According to HSE06 on r2SCAN geometries, an O atom (neighbours Ga at 1.84 Å (which has 4 O), Ga at 1.85 Å (4 O), Ga at 1.88 Å (4 O); 3.72 Å from the defect) at an O vacancy holding one H (charge +1; as H on metal; the missing O was bonded to 3 Ga; nearest metals Ga at 1.7 Å, Ga at 1.9 Å, Ga at 2.1 Å, Ga at 3.3 Å and Ga at 3.4 Å) in amorphous Ga2O3 (remark: such values missed their lab check; a learned potential made the glass) has a ¹⁷O quadrupole coupling C_Q (eQV_zz/h) of 6.52 MHz and an asymmetry parameter of the nuclear quadrupole interaction of 0.23.

At the ωB97X-D3(BJ) level, gaseous RhOF2 (name: difluorooxorhodium) shows a harmonic vibrational frequency of mode 1 of 6 (ascending order) of 146 cm-1, a harmonic vibrational frequency of mode 2 of 6 (ascending order) of 160 cm-1, a harmonic vibrational frequency of mode 3 of 6 (ascending order) of 215 cm-1, a harmonic vibrational frequency of mode 4 of 6 (ascending order) of 642 cm-1, a harmonic vibrational frequency of mode 5 of 6 (ascending order) of 651 cm-1 and a harmonic vibrational frequency of mode 6 of 6 (ascending order) of 1095 cm-1.

According to DFT-r2SCAN, alumina (Al2O3) (#167) (corundum-type, under pure shear stress along [1-100] on (11-20)) (remark: past the first instability in r2SCAN) has a shear stress (true) at 17.5% applied shear strain of 20.5 GPa, a shear stress (true) at 19.2% applied shear strain of 20.1 GPa and a shear stress (true) at 21% applied shear strain of 19.2 GPa.

At the B3LYP-D4/C-PCM level, the first transition state in the aqueous cleavage of the Si-O bond of Si(CH2NH2)(OH)2-OSiH3 (a cluster model of a low-k film or a silane's monolayer) by HF with H3O⁺ (3 further explicit waters, etchant at 1 mol/L, its parts already together, associative path; at this point: Si-F forms) shows a distance between the central Si and the leaving O of 1.661 angstrom, an unsigned wavenumber of the imaginary mode of 147 cm-1, an incipient Si–F bond length of 2.199 angstrom and an angle between the forming bond and the leaving-group bond of 177 deg.

At the r2SCAN-D4//ωB97X-D3(BJ) level, the gas-phase dissociative electron attachment e⁻ + In(C5Me5) → In⁻ + C5Me5 (remark: not checked against measurements; an atom's spin-orbit lowering may be too small) shows a reaction threshold energy from thermochemistry at 0 K of 2.28 eV.

According to RPBE//rev-vdW-DF2, NH2NH coadsorbed with EtCp on Ru(0001) (EtCp preadsorbed at 1.9 nm⁻²) (slab cell with a surface area of 1.59 nm²) (remark: the same calculation in rev-vdW-DF2 missed its lab check on clean surfaces; the clean surface's cell may differ in width) has a ΔΔE_ads vs. clean surface (positive = weaker binding) of 0.53 eV.

At the r2SCAN+rVV10 level, one CH4 molecule in amorphous SiO2 network (TS geometry at one supercell's bottleneck, ringed by 9 Si and 9 O atoms and centred 2.59 Å from the nearest atom of the empty host, with a closest H–O contact of 2.31 Å) (remark: a learned potential made the glass) shows a net Bader charge on the molecule of 0.02 e, a maximum intramolecular bond distance of 1.090 angstrom, a greatest distance moved by any atom of the glass of 0.33 angstrom and a host strain energy of 0.16 eV.

At the RPBE//r2SCAN+rVV10 level, the etch step (*Si)2(*SiBr)SiBr + HF(g) → (*Si)2(*SiBr)SiF + HBr(g) (HF replacing Br) on dimerized Si(100)-(2×1) with one terminal Si-Br bond per dimer atom (A_cell = 1.18 nm²) (remark: r2SCAN+rVV10 missed its lab check on barriers) shows an activation barrier relative to the adsorbed reactants of 0.96 eV, a TS energy relative to isolated reactants of 1.29 eV, a reverse barrier from the adsorbed products of 1.70 eV and an overall activation energy (maximum energy rise from any state to any later state, desorption included) of 1.29 eV.

According to DFT-r2SCAN, interstitial H at the coincidence interface of C54 TiSi2(001) with Ru(0001) (most stable site, one solute atom per 0.79 nm², matched at 1:3 surface cells, rotated by 29.9°, Ru strained by 2% and 1.4%, with a the shortest axis and c the longest) (remark: an idealized interface, with no sites tried inside the Ru) has a shortest H–Si interatomic distance involving the solute of 1.79 angstrom, a shortest H–Ti interatomic distance involving the solute of 1.81 angstrom, a net Bader charge of the H solute of -0.67 e and an atomic volume of the H solute (Voronoi) of 8.1 Å3.

According to HSE06 on r2SCAN geometries, an In atom (bonded to 5 O; to 6 O without the defect; 2.59 Å from the defect) at an O vacancy holding two H (charge +2; as one H on metal and a hydroxyl; the missing O was bonded to 2 In and 2 Ga; nearest metals Ga at 1.8 Å, In at 2.0 Å, Ga at 2.4 Å, In at 2.6 Å and In at 3.7 Å) in melt-quenched amorphous InGaZnO4 (quench rate 270 K/ps) (remark: such values missed their lab check, which had only other elements; a learned potential made the glass) has a C_Q(¹¹⁵In) of -148 MHz.

According to LAK with a full core hole on r2SCAN geometries, an O atom (neighbours In at 2.13 Å (which has 6 O), In at 2.17 Å (5 O), In at 2.18 Å (5 O), In at 2.23 Å (6 O)) in amorphous oxide with a metal composition of In:Ga:Zn = 5:1:6 (quenched, defect-free, sample ID 1, 1 eV broadening applied, energy calibrant: measured ZnO peak) (remark: such values missed their lab check; a learned potential made the glass) has an oxygen K-edge photoabsorption onset (defined by σ reaching 0.25 Mb) of 531.79 eV, an intensity-weighted mean energy of the O K-edge absorption (528–548 eV) of 538.18 eV, a location of the 1st of 2 maxima in the O K-edge absorption cross-section of 533.5 eV and an energy of the 2nd of 2 peaks in the O K-edge XANES of 538.6 eV.

According to r2SCAN+rVV10//rev-vdW-DF2, the dissociation of adsorbed HCOOH into adsorbed CHOH and O on CO-precovered Rh(111) (6.0 CO per nm²) (slab cell with a surface area of 1.01 nm²) (remark: not checked against measurements; the slab's lower magnetic state isn't used) has a ΔE of reaction with adsorbates at infinite separation of 0.50 eV.

According to DFT (LDA), antipolar orthorhombic (Pbca) HfO2 with La on 6.25% of the cation sites, Sc on 6.25% of the cation sites and compensating vacancies on 3.12% of the O sites (stress-free, one quasi-random Hf28La2Sc2O62 cell) (remark: not checked against measurements) has an E − E_Pca2_1 of -11.8 meV per formula unit.

According to PBE0-D3(BJ), the gas-phase reaction Co(EtCp)2 → Co(cyclo[C(CH2)CHCHCHCH])(EtCp) + CH3 (remark: not checked against measurements; a ground state's spin is unsure) has a molar reaction enthalpy at 298 K of 272.6 kJ mol⁻¹ and an entropy change of the reaction at 298 K and 1 bar of 149 J/(mol K).

According to HSE06 (relaxed in HSE06), chlorine incorporated in place of oxygen in an amorphous In-Ga-O network (In-to-Ga ratio of 3 to 1) (on a threefold-coordinated O site with Ga (1.81, 1.99 Å) and In (2.10 Å) neighbors in the pristine host) (remark: a learned potential made the glass; not checked against measurements; one site in one model; the ion has left its site, so it's more like an interstitial near a neutral vacancy) has a (−/+) CTL below the CBM of -0.45 eV.

According to r2SCAN+rVV10, perovskite SrTiO3 with 1 Sr vacancy and 1 O vacancy in 4 formula units (lowest arrangement found, stress-free, space group P1, pseudocubic axes a ≤ b ≤ c) (remark: this method missed its lab check; functionals disagree on whether it's polar; the cell is polar, so this may be a frozen ferroelectric's response; omits the quantum motion that keeps real SrTiO3 non-polar) has a wavenumber of the soft transverse optical phonon polarised along a of 236 cm-1, a soft phonon frequency for polarization along b of 107 cm-1, a polar soft-mode frequency ωSM along c of 220 cm-1, a ratio of the soft-mode dielectric strength to the ionic permittivity along a of 0.33, a soft-mode fraction of the ionic dielectric constant along b of 0.15 and a soft-mode fraction of the ionic dielectric tensor component ε_ion,cc of 0.11.

According to PBE0-D3(BJ)//ωB97X-D3(BJ), gaseous Hf(MeCp)2(OMe) (name: methoxobis(methylcyclopentadienyl)hafnium) (remark: not checked against measurements) has an ionization energy without geometry relaxation of 5.35 eV and a first adiabatic ionization energy of 5.28 eV.

According to HSE06 on r2SCAN geometries, an O atom (neighbours Ga at 1.85 Å (which has 5 O), In at 2.12 Å (5 O), In at 2.12 Å (4 O); 3.27 Å from the defect) at an O vacancy (charge +1; the missing O was bonded to 3 In and 1 Zn; nearest metals In at 1.9 Å, In at 2.1 Å, In at 2.7 Å, Zn at 2.7 Å and In at 3.6 Å) in amorphous oxide with a metal composition of In:Ga:Zn = 5:1:3 (remark: a learned potential made the glass; it may ionize in a larger cell; this form is never the stable one in HSE06) has an integrated s spin density within the atom's PAW sphere of 0.005 electrons and a p-orbital spin population in the atom's PAW sphere of 0.052 electrons.

At the DFT-r2SCAN level, N on O's site in amorphous In-Ga-Zn oxide (In:Ga:Zn = 1:2:1) (charge 0, with N bonded to Ga at 1.92 Å, Zn at 1.94 Å, In at 2.31 Å) (remark: a learned potential made the glass) shows a net charge on that N (Bader partitioning) of -1.14 e.

According to a collision-limit estimate on PBE0-D3(BJ), the gas-phase reaction Sc(nacnac)3 → Sc(nacnac)2 + nacnac (nacnac: N,N'-dimethyl-2,4-pentanediiminato) (remark: not checked against measurements; the functionals disagree widely) has a log₁₀ of the upper-bound high-pressure-limit rate coefficient in s⁻¹ at 200 °C of -19.8, a log₁₀ of the upper-bound high-pressure-limit rate coefficient in s⁻¹ at 300 °C of -12.5 and a log₁₀ of the upper-bound high-pressure-limit rate coefficient in s⁻¹ at 400 °C of -7.3.

At the DFT-PBEsol level, ZnO in the wurtzite structure ((0001)-oriented film, -2% biaxial strain) (remark: not checked against measurements) shows a lattice constant a of 3.165 angstrom and a cell parameter c of 5.317 angstrom.

According to ωB97M-V//ωB97X-D3(BJ), the gas-phase dissociation RuOF3⁻ → RuF3 + O⁻ (remark: not checked against measurements; unsure, as CCSD(T) disagrees; a ground state's spin is unsure) has an E_diss at 0 K of 5.95 eV.

According to r2SCAN+rVV10 with PBEsol's Born charges and ε∞, a superlattice of alternating rutile TiO2 and SnO2 layers in the (001) orientation (3 and 1 cation planes in turn, stress-free, space group Imma, the ideal rutile cell's axes a ≤ b, single domain at 0 K and fixed strain) (remark: this method missed its lab check; undoped rutile TiO2 comes out much too soft) has a minimum eigenvalue of the total (electronic + ionic) dielectric tensor of 34.0, a median eigenvalue of the static permittivity tensor εs of 167 and a maximum static dielectric eigenvalue ε_max of 206.

At the rev-vdW-DF2 level, solid V(acac)2O (molecular crystal, space group P-1, 2 formula units per primitive cell) shows a mean bond length ⟨d(V–O)⟩ of 1.903 angstrom, a smallest intermolecular O–H separation of 2.31 angstrom, a closest intermolecular C···C contact of 3.24 angstrom, a closest intermolecular H···H contact of 2.17 angstrom and a smallest intermolecular V–C separation of 3.65 angstrom.

According to r2SCAN+rVV10, OH-covered m-HfO2(001) with 7.6 nm⁻² bridge-bonded OH, after one-for-one Cl-for-OH exchange of 0.9 OH nm⁻² (1.05 nm² slab cell) (remark: from a provisional projection) has a bond-averaged Cl-Hf ICOHP for added Cl atoms with Hf coordination number 2 of -3.02 eV and a mean ICOBI per Cl–Hf bond, added Cl with 2 Hf neighbours of 0.45.

At the PBEsol (partly with r2SCAN force constants) + T-matrix and Boltzmann transport level, lithium on the silicon site (Li_Si) in 4H-silicon carbide (#186) (4H phase, silicon k position, q = -3, 1×10²⁶ defects/m³, orientation-averaged, no scattering by free electrons or holes) (remark: the same calculation in r2SCAN missed its lab check on dopants that give free carriers; the defect's scattering is probably a little low) shows a κph at T = 200 K of 463 W/(m·K), a κph at T = 400 K of 187 W/(m·K) and a κph at T = 600 K of 121 W/(m·K).

At the r2SCAN-D4/SMD//B3LYP-D4 with no outer waters level, the aqueous conversion of [Cu(C7H5O2)(H2O)5]⁺ (octahedral, doublet, ligand bound by 1 carboxyl O) to [Cu(C7H5O2)(H2O)3]⁺ (square pyramidal, doublet, ligand bound by 2 carboxyl O) (balanced by liquid water; ligand, in any protonation state: benzoate) (remark: not checked against measurements) shows a standard Gibbs energy difference (products − reactants) at 25 °C of 3.8 kJ mol⁻¹.

At the r2SCAN-D4//ωB97X-D3(BJ) level, the gas-phase dissociation Ru(dmae)2 → Ru(dmae) + dmae (dmae: 2-dimethylaminoethoxo) (remark: not checked against measurements; a ground state's spin is unsure) shows a bond dissociation energy at 0 K of 4.89 eV.

According to LC-ωPBE-D3(BJ)/SMD//B3LYP-D4, the aqueous cleavage of the Si-N bond of Si(NHSiH3)2F-NHSiH3 (a cluster model of silicon nitride) by HCl (3 further explicit waters, etchant at 1 mol/L, its parts already together, associative path) (remark: this method missed its lab check) has a free energy of the pre-reaction complex with respect to the isolated reactants at 25 °C of 26.1 kJ mol⁻¹, a Gibbs energy of activation Δ‡G for TS1 measured from the isolated reactants (formation of the Si-Cl bond, 25 °C) of 36.5 kJ mol⁻¹, a ΔGIM relative to the sum of the isolated reactants (adduct intermediate, T = 25 °C) of 24.4 kJ mol⁻¹, a relative free energy of TS2 at 25 °C (Si-N cleavage, separated reactants taken as zero) of 53.6 kJ mol⁻¹ and a G(product complex) − G(separated reactants) at 25 °C of 7.6 kJ mol⁻¹.

According to rev-vdW-DF2, the reaction 3 RhF6(g) + 17/2 SiH4(g) → Rh3Si4(s) + 9/2 SiF4(g) + 17 H2(g) (remark: this method missed its lab check, putting depositions too far uphill) has a ΔE_rxn (electronic) of -50.70 eV, a ΔG_rxn (200 °C, each gas at 1 bar) of -55.94 eV, a ΔG_rxn (300 °C, each gas at 1 bar) of -56.94 eV and a ΔG_rxn (400 °C, each gas at 1 bar) of -57.97 eV.

According to r2SCAN on r2SCAN+rVV10 geometries, a surface Ru atom (bonded to 6 Al and 4 Ru, and to Al of the adsorbate; level with the adsorbate-free surface's top heavy atom) beside reacted AlMeCl2 (split into CH3AlCl (on Ru) and Cl (on Al and Ru)) on clean (110)-oriented RuAl surface (areal coverage of 1.00 per square nanometer) (remark: other products may be lower) has a ground-state Bader charge of Ru of -2.36 e and a Bader charge on Ru in the core-hole state, including the charge of the hole of -2.10 e.

At the HSE06 on r2SCAN geometries level, an O atom (bonded to 3 Ga at 1.87 to 1.94 Å) in amorphous In-Ga mixed oxide with a molar In-to-Ga ratio of 1:2 (defect-free, melt-quenched sample 2) (remark: such values missed their lab check; a learned potential made the glass) shows a ¹⁷O quadrupole coupling C_Q (eQV_zz/h) of 5.07 MHz.